Calculations on the added Zr atom (originally bonded to 6 F) carrying 2 CO on β-ZrF$_4$(100) plus one ZrF$_4$ formula unit (1.54 nm² cell) with r²SCAN+rVV10 yield a Bader partial charge on the zirconium atom of 2.82 e, a total Bader charge of the ligands of 0.13 e, an outward relaxation of the Zr atom of -0.05 Å, a shortest surface bond of the Zr atom of 1.97 Å and a N$_b$(Zr–surface), remaining of 4.
With r²SCAN+rVV10, we obtain for a top Zr atom (originally bonded to 6 F; already out on the surface, 6.4 Å from its lattice site) carrying 3 CH3COO (the surface has 3 F fewer) on fluorinated ($\bar{1}$11) facet of m-ZrO$_2$ carrying 18.0 F per square nanometre (in a rebuilt form of the surface, 1.33 nm² cell) (remark: includes a rearrangement of the surface; the surface has many rebuilt forms, and lower ones may exist; the surface is metastable, as it has a lower form) a Bader partial charge on the zirconium atom of 2.83 e, a total Bader charge of the ligands of -1.93 e, an outward relaxation of the Zr atom of -0.38 Å, a shortest surface bond of the Zr atom of 2.09 Å and a N$_b$(Zr–surface), remaining of 2.